Simulation summary

## Al5As2Sb3 [Cm], neutral Al vacancy (site 2 of 5), 70-atom cell, from the pure elements
MACE-MPA-0 (machine-learned potential) results
E_form: 2.1 eV

## Co3Pt5 [Cmmm], neutral Pt vacancy (site 3 of 3), 32-atom cell, Co-rich
PBEsol results
E_form: 1.8 eV

## TaNbW2S8 [P3m1], neutral Li interstitial, 36-atom cell, from the pure elements
r2SCAN results
remark: doubtful: it includes the strain energy of another functional's geometry
E_form: -1.1 eV

## SrSc2Te4 [P2_1/m, monoclinic], neutral tellurium vacancy (V(Te)) (next to 4 Sc), 28-atom cell, chemical potentials of the pure elements
HSE06 results
remark: doubtful: it includes the strain energy of another functional's geometry
E_form: 3.9 eV